Crystal & Space group & Method & Remark & Lattice constant c [Å] \\
\hline
tetragonal TiZrPb$_2$O$_6$ & P4mm, No. 99 & DFT-PBE & doubtful & 4.434 \\